Computed values

Within PBEsol, rock-salt TiN (space group Fm-3m) is found to have an E$_{form}$ of -1.96 eV/atom. In the lab, it shows a formation enthalpy of -80 kcal/mol (298 K).